| formula | space group | case | method | remark | result |
|---|---|---|---|---|---|
| Ru2CoNi | #10 | - | PET-OMat-S (machine-learned potential) | - | lowest zone-center optical phonon frequency (negative if imaginary) -151.6 cm^-1 |
| WSeTe | #186 | - | r²SCAN+D3(BJ)-ATM | - | lowest zone-center optical phonon frequency (negative if imaginary) 20.81 cm^-1; average ε_∞ 13.15 |
| NaEuCd2 | P4/mmm | - | GGA-PBE | - | density of states at the Fermi level 0.894 states/eV per atom; near-E_F spin polarization 10.53 %; largest local spin magnetic moment μ_spin 6.624 μB |
| HfSnTe4 | I-4 | -1.2% biaxial strain in the (001) plane | GGA-PBEsol | doubtful: the gap is so narrow that the bands may be inverted | directional harmonic mean hole mass ⟨1/m_h*⟩⁻¹ 0.462 m_0 |
| HfZr2Ni3 | #38 | ε_[100] = +1.2%, uniaxial | GGA-PBE | - | distance from Zr to its farthest first-shell neighbor 2.757 angstrom; mean transverse strain ε_trans -0.468 % |
| cubic strontium difluoride | - | (110) in-plane biaxial strain of +1% | GW (G0W0@PBE) | - | calculated minimum direct band gap 10.26 eV |
| W3MoS2Se6 | #156 | ε_[11-20] = -2.4%, uniaxial | PBE+D3(BJ) | - | volume per atom 18.8 Å^3/atom |
| GaAlN2 | #5 | - | rSCAN | - | directional harmonic mean hole mass ⟨1/m_h*⟩⁻¹ 0.495 m_0 |
| Na2CaNI | #123 | ε_[100] = -3%, uniaxial | GGA-PBE | - | E_strain 3.105 meV/atom; uniaxial stress σ (positive in tension) -1.480 GPa |
| CdZnC4N4S4 | #82 | (001) in-plane biaxial strain of +1.2% | GGA-PBEsol | - | volume per atom 20.3 Å^3/atom |
| Cu2GaBS4 | #82 | - | GGA-PBEsol | - | average electron effective mass 0.27 m_0 |
| cubic BaCl2 | Fm-3m | +1.5% uniaxial strain along [001] | PBE+D3(BJ) | - | directional harmonic mean hole mass ⟨1/m_h*⟩⁻¹ 1.162 m_0; E_strain 0.947 meV/atom; uniaxial stress σ (positive in tension) 0.624 GPa |